Calculated properties

Crystal & System & Theory & me* [m_e] \\
\hline
SnSe2 & 2D form & PW91 & 0.34 \\